Computed values

When monoclinic GaCa3NaAs2Te2 (space group No. 14) is calculated with r2SCAN+rVV10, the magnetic moment per atom is 0.00 μB per atom.
We ran r2SCAN+rVV10 on tetragonal Be2GeSiP4 (space group No. 82) and found that its crystal density is 2.97 g/cm^3, its E_compound − E_competing phases is 0 meV atom⁻¹ and its cohesive energy of the solid is 4.25 eV atom⁻¹.
We ran DFT (PBEsol) on AgAlCr4Te8 (space group F-43m) and found that its enthalpy of formation is -0.16 eV atom⁻¹.
We ran r2SCAN meta-GGA on rhombohedral SnMgF6 (space group No. 148) and found that its effective hole mass m_h* along the direction of smallest mass is 10.35 m0, its m_h* along the heaviest direction is 13.14 m0, its depth of the highest opposite-spin valence state below the valence band maximum is 0.00 eV and its splitting between the top two valence bands at the VBM is 0.04 eV.
We ran HSE06 hybrid DFT on Ca2NdN2Cl (space group P-3m1) (remark: 4f levels left out) and found that its computed lowest direct bandgap is 2.15 eV and its computed band gap with SOC is 2.11 eV.
We ran the study of a defect (r2SCAN, against HSE06's band edges) on a Te vacancy in rhombohedral GaSr3Te4 (space group No. 166) and found that its defect formation energy E_f (E_F at midgap, most favorable chemical potentials) is 1.92 eV.
When orthorhombic Rb2SiO3 (space group No. 64) is calculated with HSE06 hybrid DFT, the computed band gap is 5.47 eV.
When AgNiVO4 (space group Pnma) is calculated with r2SCAN+rVV10, the magnetic moment per atom is 0.00 μB per atom.
When hexagonal Al7C3N3 (space group No. 186) is calculated with r2SCAN meta-GGA, the enthalpy of formation is -0.80 eV atom⁻¹.
When cubic VCsN2 (space group No. 227) is calculated with r2SCAN+rVV10, the magnetic moment per atom is 0.00 μB per atom.
When In3GaO6 (space group Ia-3) is calculated with HSE06 (on a learned potential's structures, which DFT didn't relax again where its forces were small, with any size correction from that potential's own relaxations, and in HSE06's lattice), the HSE06 migration barrier of interstitial Cu along the lowest-energy path is 0.81 eV.
We ran r2SCAN meta-GGA on tetragonal Al6Co8Sr2NaSi2 (space group No. 123) and found that its V/N is 16.4 Å³ per atom.
We ran HSE06 hybrid DFT on tetragonal Pd8AsS (space group No. 81) and found that its enthalpy of formation is -0.35 eV atom⁻¹.
When rhombohedral AuFe6Mn2N9 (space group No. 166) is calculated with r2SCAN meta-GGA, the crystal density is 6.56 g/cm^3, the E_compound − E_competing phases is 99 meV atom⁻¹, the cohesive energy of the solid is 4.63 eV atom⁻¹ and the density of states at the Fermi level is 0.17 per eV per atom.
When monoclinic WHfZn2Mg2La2O12 (space group No. 13) is calculated with r2SCAN meta-GGA, the enthalpy of formation is -2.91 eV atom⁻¹.
We ran a hydrogen-like model (on r2SCAN+rVV10's band mass) on interstitial H in MgHgSn2As4 (space group I-4) (remark: a hydrogen-like estimate) and found that its deepest defect level measured from the nearest band edge is 0.00 eV and its defect donor level below the conduction band edge is 0.00 eV.
We ran B3LYP on NaCd11Zn11BO24 (space group P1) and found that its computed lowest direct bandgap is 2.04 eV and its crystal density is 5.89 g/cm^3.
When hexagonal IrNb3B4 (space group No. 187) is calculated with r2SCAN meta-GGA, the computed band gap is 0.00 eV.
When Cr3Si-type NiV3 is calculated with r2SCAN meta-GGA, the enthalpy of formation is -0.17 eV atom⁻¹.
We ran r2SCAN meta-GGA on a (001) slab of tetragonal Co4GdCsSi4 (space group No. 123) and found that its surface energy is 0.36 J/m^2.
When monoclinic NaBC7 (space group No. 6) is calculated with r2SCAN meta-GGA, the weighted surface energy γ̄ (Wulff shape) is 0.57 J/m^2, the percentage of total facet area from the dominant form in the equilibrium morphology is 86 %, the equilibrium crystal shape (ECS) flatness is 11.67, the elongation of the Wulff shape is 1.15 and the Wulff shape sphericity Ψ is 0.39.
When monoclinic AlPt2Rh2Ge3 (space group No. 6) is calculated with r2SCAN meta-GGA, the V/N is 15.6 Å³ per atom.
We ran optB86b-vdW on InS2 (space group C2/m) and found that its V/N is 21.8 Å³ per atom.
When Co3Ni2Ga (space group C2/m) is calculated with r2SCAN meta-GGA, the enthalpy of formation is -0.08 eV atom⁻¹.